DFT results

Task: estimate the r²SCAN result for W-for-Ni substitution at the NiAl(110)‖bcc-Ta(110) coincidence interface (energetically preferred site, coverage of one solute per 0.70 nm², surface cells matched 2:3, misorientation 0°, Ta in-plane strains 0.1% and 0.1%) (remark: an idealized interface, with no sites tried inside the Ta).
Answer: smallest W-Al spacing around the W solute 2.57 angstrom, smallest W-Ta spacing around the W solute 2.64 angstrom, smallest W-Ni spacing around the W solute 2.90 angstrom, net Bader charge of the W solute -2.22 e and Voronoi polyhedral volume of the W solute atom 14.6 Å^3